DFT results

2L-PtO2
functional: r²SCAN+rVV10
remark: this method failed a lab check: normal stiffness
normal stiffness: 136 GPa/nm

2L-ZrI2
functional: r²SCAN+rVV10
remark: this method failed a lab check: normal stiffness
normal stiffness: 41.0 GPa/nm

2L-Ga2Te5
functional: r²SCAN+rVV10
normal stiffness: 38.7 GPa/nm
shear stiffness: 16.7 GPa/nm
gap between the layers' outermost nuclei: 2.62 Å

bilayer TaS2
functional: r²SCAN+rVV10
normal stiffness: 70.5 GPa/nm
shear stiffness: 22.9 GPa/nm
gap between the layers' outermost nuclei: 2.99 Å

2L-Hf3Se2
functional: r²SCAN+rVV10
normal stiffness: 63.2 GPa/nm
shear stiffness: 47.5 GPa/nm
gap between the layers' outermost nuclei: 2.72 Å

As bilayer (group 64)
functional: r²SCAN+rVV10
remark: this method failed a lab check: normal stiffness
normal stiffness: 88.7 GPa/nm

2L-VF4
functional: r²SCAN+rVV10
remark: this method failed a lab check: normal stiffness
normal stiffness: 80.4 GPa/nm

bilayer MnPSe3
functional: r²SCAN+rVV10
normal stiffness: 45.2 GPa/nm
shear stiffness: 14.0 GPa/nm
gap between the layers' outermost nuclei: 3.31 Å

bilayer Nb2Te6I
functional: r²SCAN+rVV10
normal stiffness: 45.3 GPa/nm
shear stiffness: 15.2 GPa/nm
gap between the layers' outermost nuclei: 1.62 Å

2L-LaOI
functional: r²SCAN+rVV10
remark: this method failed a lab check: normal stiffness
normal stiffness: 29.6 GPa/nm

bilayer AlGeTe
functional: r²SCAN+rVV10
normal stiffness: 34.8 GPa/nm
shear stiffness: 10.4 GPa/nm
gap between the layers' outermost nuclei: 3.60 Å

2L-NiS2
functional: r²SCAN+rVV10
normal stiffness: 62.2 GPa/nm
shear stiffness: 73.4 GPa/nm
gap between the layers' outermost nuclei: 2.31 Å

2L-Zr2SiAsTe2
functional: r²SCAN+rVV10
normal stiffness: 48.7 GPa/nm
shear stiffness: 24.5 GPa/nm
gap between the layers' outermost nuclei: 3.13 Å

2L-Zr2PS2
functional: r²SCAN+rVV10
normal stiffness: 62.1 GPa/nm
shear stiffness: 16.7 GPa/nm
gap between the layers' outermost nuclei: 2.94 Å

2L-NbNi2Te3
functional: r²SCAN+rVV10
normal stiffness: 55.3 GPa/nm
shear stiffness: 14.6 GPa/nm
gap between the layers' outermost nuclei: 3.12 Å

2L-SnS2
functional: r²SCAN+rVV10
normal stiffness: 44.3 GPa/nm
shear stiffness: 15.6 GPa/nm
gap between the layers' outermost nuclei: 3.05 Å

2L-TeO2
functional: r²SCAN+rVV10
remark: this method failed a lab check: normal stiffness
normal stiffness: 96.6 GPa/nm

2L-BiOBr
functional: r²SCAN+rVV10
remark: this method failed a lab check: normal stiffness
normal stiffness: 40.4 GPa/nm

2L-IrTe2
functional: r²SCAN+rVV10
normal stiffness: 117 GPa/nm
shear stiffness: 45.4 GPa/nm
gap between the layers' outermost nuclei: 2.68 Å

2L-SrBi2O4
functional: r²SCAN+rVV10
remark: this method failed a lab check: normal stiffness
normal stiffness: 60.3 GPa/nm

2L-Cu2Cl(OH)3
functional: r²SCAN+rVV10
remark: this method failed a lab check: normal stiffness
normal stiffness: 137 GPa/nm

2L-LuOI
functional: r²SCAN+rVV10
remark: this method failed a lab check: normal stiffness
normal stiffness: 39.1 GPa/nm

2L-MoS2
functional: r²SCAN+rVV10
normal stiffness: 74.6 GPa/nm
shear stiffness: 24.4 GPa/nm
gap between the layers' outermost nuclei: 3.12 Å

2L-HgPSe3
functional: r²SCAN+rVV10
normal stiffness: 47.7 GPa/nm
shear stiffness: 10.5 GPa/nm
gap between the layers' outermost nuclei: 2.52 Å